Within CCSD(T)//PBE0-D3(BJ), the gas-phase reaction Zr(MeCp)2Me(OMe) + HF → Zr(MeCp)2MeF + MeOH (remark: not checked against measurements) is found to have a reaction enthalpy change, ΔH_rxn (298 K) of -41.2 kJ mol⁻¹. Within ωB97M(2)//PBE0-D3(BJ), the gas-phase reaction Al(CH3)I2 → Al(CH3)I + I (remark: not checked against measurements) is found to have a molar enthalpy of reaction at 298 K of 344.4 kJ mol⁻¹. gas-phase ligand exchange between SiF₄ and SiH₂Cl₂ to form SiClF₃ and SiH₂ClF was studied in PW6B95-D3(BJ)//ωB97X-D3(BJ) (remark: not checked against measurements), where its enthalpy change from reactants to products at 298 K equals 10.7 kJ mol⁻¹. gas-phase abstraction from ReCl₅ by SiH₃ to form ReCl₄ and SiH₃Cl was studied in PBE0-D3(BJ)//ωB97X-D3(BJ) (remark: the same calculation in ωB97M-V missed its lab check on transition metals' reaction enthalpies; strong spin-orbit coupling is left out), where its enthalpy change from reactants to products at 298 K equals -182.0 kJ mol⁻¹. the gas-phase abstraction Cu(iPr-amd) + OH → Cu(CH3CH(CH3)NC(CH2)NCH(CH3)CH3) + H2O (iPr-amd: N,N'-diisopropylacetamidinate) was studied in PBE0-D3(BJ)//ωB97X-D3(BJ) (remark: the same calculation in ωB97M-V missed its lab check on transition metals' reaction enthalpies), where its enthalpy change from reactants to products at 298 K equals -89.9 kJ mol⁻¹. Within PW6B95-D3(BJ)//ωB97X-D3(BJ), the gas-phase reaction MoOCl4 + Si(OCH3)(OSiH3)3 → MoO(CH3O)Cl3 + SiCl(OSiH3)3 (second reactant: a molecular model of a methoxy group; surface modeled: silica) (remark: not checked against measurements) is found to have an enthalpy change from reactants to products at 298 K of -16.7 kJ mol⁻¹. the gas-phase reaction SiI3N(C(CH3)(NCH3))(CH3) → CH3NC(CH3)NCH2 + SiHI3 was studied in ωB97M(2)//PBE0-D3(BJ) (remark: not checked against measurements), where its molar enthalpy of reaction at 298 K equals 217.1 kJ mol⁻¹. gas-phase abstraction from BBr₃ by CH₃ to form BBr₂ and CH₃Br was studied in r2SCAN-D4//ωB97X-D3(BJ), where its enthalpy change from reactants to products at 298 K equals 121.9 kJ mol⁻¹. the gas-phase reaction CH2ICHO → CH2CHO + I was studied in PBE0-D3(BJ), where its molar enthalpy of reaction at 298 K equals 190.7 kJ mol⁻¹ and its ΔrS at 298 K, 1 bar equals 123 J/(mol K). the gas-phase oxidative addition IrCp(CO) + NH3 → IrH(NH2)Cp(CO) was studied in r2SCAN-D4//ωB97X-D3(BJ) (remark: the same calculation in ωB97M-V missed its lab check on transition metals' reaction enthalpies; strong spin-orbit coupling is left out), where its enthalpy change from reactants to products at 298 K equals -133.8 kJ mol⁻¹. the gas-phase reaction HfCp2Cl2 + SiF(OH)(OSiH3)2 → Hf(OSiF(OSiH3)2)CpCl2 + CpH (second reactant: a molecular model of a silanol beside a fluoride; surface modeled: silica) was studied in PBE0-D3(BJ)//ωB97X-D3(BJ) (remark: not checked against measurements), where its enthalpy change from reactants to products at 298 K equals -19.5 kJ mol⁻¹. Within CCSD(T)//ωB97X-D3(BJ), gas-phase ligand exchange between AlH(CH₃)₂ and AlI₃ to form Al(CH₃)₂I and AlHI₂ (remark: not checked against measurements) is found to have an enthalpy change from reactants to products at 298 K of -20.5 kJ mol⁻¹. Within CCSD(T)//ωB97X-D3(BJ), gas-phase protolytic ligand exchange between MoF₆ and CH₃CH(CH₃)OH forming Mo(CH₃CH(CH₃)O)F₅ and HF (remark: the same calculation in ωB97M-V missed its lab check on transition metals' reaction enthalpies) is found to have an enthalpy change from reactants to products at 298 K of -57.3 kJ mol⁻¹. the gas-phase reaction Ga(vinyl)3 → GaH(vinyl)2 + C2H2 was studied in CCSD(T)//PBE0-D3(BJ) (remark: not checked against measurements), where its reaction enthalpy change, ΔH_rxn (298 K) equals 165.9 kJ mol⁻¹. Within r2SCAN-D4//ωB97X-D3(BJ), the gas-phase reaction Hf(N(CH3)2)3Cp + Si(OH)(NH2)3 → Hf(OSi(NH2)3)(N(CH3)2)3 + CpH (second reactant: a molecular model of a silanol on nitride; surface modeled: silicon nitride) (remark: not checked against measurements; the new group bends back onto the metal, which a surface may not allow) is found to have an enthalpy change from reactants to products at 298 K of -15.3 kJ mol⁻¹. the gas-phase reaction GaH2(SMe) → GaH + MeSH was studied in PBE0-D3(BJ) (remark: not checked against measurements), where its reaction enthalpy change, ΔH_rxn (298 K) equals 159.6 kJ mol⁻¹ and its molar reaction entropy Δ_rS_m at 298 K and 1 bar equals 135 J/(mol K). the gas-phase reaction Al(CH2CHCH2)(C2H5)2 → Al(C2H5)2 + CH2CHCH2 was studied in RPBE//PBE0-D3(BJ) (remark: not checked against measurements), where its molar enthalpy of reaction at 298 K equals 228.3 kJ mol⁻¹. Within ωB97M-V//ωB97X-D3(BJ), the gas-phase ligand exchange HfCl4 + Si2H6 → HfHCl3 + SiH3SiH2Cl (remark: not checked against measurements) is found to have an enthalpy change from reactants to products at 298 K of 109.1 kJ mol⁻¹, a Gibbs free energy of reaction at 100 °C and 1 bar of 98.2 kJ mol⁻¹, a Gibbs free energy of reaction at 200 °C and 1 bar of 95.2 kJ mol⁻¹, a Gibbs free energy of reaction at 300 °C and 1 bar of 92.2 kJ mol⁻¹ and a Gibbs free energy of reaction at 400 °C and 1 bar of 89.2 kJ mol⁻¹. Within ωB97M-V//ωB97X-D3(BJ), gas-phase abstraction from TaBr₅ by SiH₃ to form TaBr₄ and SiH₃Br (remark: this method missed its lab check on transition metals' reaction enthalpies; strong spin-orbit coupling is left out) is found to have an enthalpy change from reactants to products at 298 K of -135.8 kJ mol⁻¹, a Gibbs free energy of reaction at 100 °C and 1 bar of -141.8 kJ mol⁻¹, a Gibbs free energy of reaction at 200 °C and 1 bar of -143.0 kJ mol⁻¹, a Gibbs free energy of reaction at 300 °C and 1 bar of -144.1 kJ mol⁻¹ and a Gibbs free energy of reaction at 400 °C and 1 bar of -145.2 kJ mol⁻¹. Within PW6B95-D3(BJ)//ωB97X-D3(BJ), the gas-phase oxidative addition CuCl + HI → CuHClI (remark: the same calculation in ωB97M-V missed its lab check on transition metals' reaction enthalpies; a species has a lower, rearranged form; a species is a high-lying triplet, not what would really form) is found to have an enthalpy change from reactants to products at 298 K of 97.2 kJ mol⁻¹. the gas-phase reaction SnH3(OtBu) → SnH2 + tBuOH was studied in ωB97M(2)//PBE0-D3(BJ) (remark: not checked against measurements), where its reaction enthalpy change, ΔH_rxn (298 K) equals 96.3 kJ mol⁻¹. Within ωB97M-V//PBE0-D3(BJ), the gas-phase reaction VO(OiPr)3 + H2O → VO(OH)(OiPr)2 + iPrOH (remark: not checked against measurements) is found to have a reaction enthalpy change, ΔH_rxn (298 K) of 17.4 kJ mol⁻¹, a free energy change ΔG for the reaction at 298 K, 1 bar of 3 kJ mol⁻¹, a free energy change ΔG for the reaction at 500 K, 1 bar of -9 kJ mol⁻¹ and a free energy change ΔG for the reaction at 700 K, 1 bar of -21 kJ mol⁻¹. Within CCSD(T)//PBE0-D3(BJ), the gas-phase reaction Al(C2H5)2(EtCp) → Al(C2H5)2 + EtCp (remark: not checked against measurements) is found to have a molar enthalpy of reaction at 298 K of 333.2 kJ mol⁻¹. the gas-phase reaction IrCl₃ + CH₃OH → Ir(CH₃O)Cl₂ + HCl was studied in ωB97M-V//ωB97X-D3(BJ) (remark: this method missed its lab check on transition metals' reaction enthalpies; a ground state's spin is unsure; strong spin-orbit coupling is left out), where its enthalpy change from reactants to products at 298 K equals 16.7 kJ mol⁻¹, its Gibbs free energy of reaction at 100 °C and 1 bar equals 26.8 kJ mol⁻¹, its Gibbs free energy of reaction at 200 °C and 1 bar equals 29.9 kJ mol⁻¹, its Gibbs free energy of reaction at 300 °C and 1 bar equals 33.1 kJ mol⁻¹ and its Gibbs free energy of reaction at 400 °C and 1 bar equals 36.1 kJ mol⁻¹. the gas-phase protolysis GaF3 + CH3OH → Ga(CH3O)F2 + HF was studied in CCSD(T)//ωB97X-D3(BJ), where its enthalpy change from reactants to products at 298 K equals 13.2 kJ mol⁻¹. Within PW6B95-D3(BJ)//ωB97X-D3(BJ), the gas-phase insertion WOCl4 + SiH2 → WO(SiH2Cl)Cl3 (remark: the same calculation in ωB97M-V missed its lab check on transition metals' reaction enthalpies) is found to have an enthalpy change from reactants to products at 298 K of -255.9 kJ mol⁻¹. Within r2SCAN-D4//PBE0-D3(BJ), the gas-phase reaction GaMe3 + H2S → GaMe2(SH) + CH4 (remark: not checked against measurements) is found to have a reaction enthalpy change, ΔH_rxn (298 K) of -120.7 kJ mol⁻¹. the gas-phase reaction MoO2HF → MoO2 + HF was studied in CCSD(T)//PBE0-D3(BJ) (remark: not checked against measurements; a large T1 diagnostic), where its reaction enthalpy change, ΔH_rxn (298 K) equals 301.4 kJ mol⁻¹. Within PBE0-D3(BJ), the gas-phase reaction SiPh(OMe)3 + H2O → Si(OH)(OMe)3 + C6H6 (remark: not checked against measurements) is found to have a reaction enthalpy change, ΔH_rxn (298 K) of -97.1 kJ mol⁻¹ and a molar reaction entropy Δ_rS_m at 298 K and 1 bar of 7 J/(mol K). Within r2SCAN-D4//ωB97X-D3(BJ), the gas-phase oxidative addition RhCl3 + SiH4 → RhH(SiH3)Cl3 (remark: the same calculation in ωB97M-V missed its lab check on transition metals' reaction enthalpies; a ground state's spin is unsure; a species has a lower, rearranged form; the bond is only partly broken in the product) is found to have an enthalpy change from reactants to products at 298 K of -89.4 kJ mol⁻¹. the gas-phase reaction RuO4 + cyclo[NHSiH2NHSiH2] → RuO3(cyclo[NSiH2NHSiH2])(OH) (second reactant: a molecular model of a silazane ring of two Si; surface modeled: silicon nitride) was studied in PBE0-D3(BJ)//ωB97X-D3(BJ) (remark: not checked against measurements; a structure keeps a stray imaginary mode; a species has a lower, rearranged form), where its enthalpy change from reactants to products at 298 K equals 92.0 kJ mol⁻¹. the gas-phase reaction CH3OH → HCHO + H2 was studied in r2SCAN+rVV10//PBE0-D3(BJ) (remark: not checked against measurements), where its molar enthalpy of reaction at 298 K equals 97.2 kJ mol⁻¹.